HSE06 ΔSCF run on orthorhombic Hf0.5Zr0.5O2(100) on amorphous SiO2, Zr atom (bonded to 6 O at 1.99 to 2.26 Å; 2.1 Å from the defect's centre; 4.1 Å into the orthorhombic Hf0.5Zr0.5O2 from the interface) at an O vacancy (charge 0; 5.9 Å into the orthorhombic Hf0.5Zr0.5O2 from the interface) in a stack (remark: atoms' shifts narrowly missed their lab check; one small model of the interface; the alloy is an ordered stand-in) finished: Zr 3d core-level shift relative to the same atom in the defect-free structure = -0.99 eV
LDA on r2SCAN+rVV10 geometries run on a shorted capacitor of wurtzite Al0.67Sc0.33N (0001) between Pt(111) electrodes, 8 cation planes thick, ordered alloy with zigzag chains of the rarer cation, fcc Pt strained to fit the film, abrupt single-domain model, with 1 N removed and 1 O added for each outermost cation at its top interface, polarized toward the top interface (remark: not checked against measurements; a band edge is near the Fermi level in r2SCAN+rVV10, so carriers may spill into the film) finished: top-interface n-type SBH change from its stoichiometric value = -2.09 eV